Simulation summary

Q: What does B2GP-PLYP-D3(BJ)//ωB97X-D3(BJ) give for the gas-phase dissociative electron attachment e⁻ + WO(OMe)2 → W(OMe)2⁻ + O (remark: not checked against measurements)?
A: The thermochemical threshold at 0 K is 7.67 eV.

Task: estimate the r2SCAN+rVV10 result for wurtzite Al0.67Sc0.33N with B on 16.7% of the cation sites ((0001) film at +3% biaxial strain, one quasi-random Al24Sc16B8N48 cell) (remark: this method missed its lab check).
Answer: thickness-extensional coupling factor squared, k_t² 26.6 %

Task: estimate the PBE0-D3(BJ)//ωB97X-D3(BJ) result for dissociative electron attachment to gas-phase ZrCl₃I yielding ZrCl₂I⁻ + Cl (remark: not checked against measurements; a ground state's spin is unsure).
Answer: thermochemical threshold at 0 K 3.28 eV

Task: estimate the r2SCAN meta-GGA result for a Zn atom (bonded to 4 O; 3.62 Å from the defect) at an O vacancy holding two H (charge +2; as one H on metal and a hydroxyl; the missing O was bonded to 1 In, 1 Ga and 1 Zn; nearest metals Ga at 1.8 Å, Zn at 2.1 Å, In at 2.1 Å, Ga at 3.0 Å and Zn at 3.6 Å) in amorphous In-Ga-Zn-O (In:Ga:Zn = 2:1:1) (remark: not checked against measurements; a learned potential made the glass; includes a lasting rearrangement of the glass; without the cell's charged background, about 0.2 eV higher per unit of positive charge; with the core hole its sign may differ).
Answer: initial-state Zn 1s core-level binding energy shift relative to the Zn average in the defect-free film 0.28 eV and initial-state zinc 1s core-electron binding energy minus that of the same atom without the defect 0.21 eV